According to HISS, the MnSrCs2Br6 (10-10) surface (P-3m1) (13.3 Å thin film) has a calculated bandgap of 5.18 eV. At the DFT-HSE06 level, the (100) surface of Hf2Rh2In (P4/mbm) (7.5 Å film) shows a calculated bandgap of 0.00 eV. According to WC, the (100) surface of Ba2Bi (I4/mmm) (7.8 Å film) has a calculated bandgap of 0.00 eV. At the DFT-HSE06 level, NbRhNi2 (P4/mmm) shows a calculated bandgap of 0.00 eV. According to DFT-HSE06, the (001) surface of YRh4Ge2 (P42/mnm) (5.8 Å film) has a calculated bandgap of 0.00 eV. At the DFT-PBEsol level, AlSc2Y2N5 (C2/m) shows a calculated bandgap of 0.18 eV. At the r²SCAN+SOC level, the VTi2WC4 (11-20) surface (R3m) (6.0 Å thin film) shows a calculated bandgap of 0.00 eV. According to DFT-HSE06, a thin (100)-oriented layer of Al3Sc2Ge2 (~10 Å thick, indexed on the ordered crystal's axes) has a calculated bandgap of 0.00 eV. At the vdW-DF-C09 level, a thin (100)-oriented layer of ZnCoIr2 (thickness: approx. 9 Å) shows a calculated bandgap of 0.00 eV. According to r²SCAN+SOC, the Sn3Pd2PtY3 (10-10) surface (P-62m) (6.4 Å thin film) has a calculated bandgap of 0.00 eV. According to DFT-HSE06, a (010) film of NbMo4 (about 9 Å thick ({110} on the underlying cubic axes)) has a calculated bandgap of 0.00 eV. According to HISS, a (11-20) film of SrAlSiH (about 8 Å thick) has a calculated bandgap of 1.01 eV.